Calculated properties

- face-centered cubic Ag(001) slab, film 8.3 angstroms in thickness: EAM (force field) surface formation energy 0.70 J/m^2 [measured: Ag (Fm-3m): mean surface energy = 1.14 J/m²]
- TaWN2 (space group Imm2), neutral N vacancy (next to 2 Ta and 4 W), 32-atom cell, from the pure elements: DFT-PBE formation energy 1.02 eV
- MoSi(001) slab (space group P213), film 9.7 angstroms in thickness: optB86b-vdW (remark: doubtful: it includes the strain energy of another functional's geometry) surface formation energy 2.53 J/m^2
- Ga2Al2NAs3 (space group C2): GFN1-xTB (tight binding) mixing enthalpy with respect to I-42m Ga4NAs3 and I-42m Al4NAs3 -40.55 meV per atom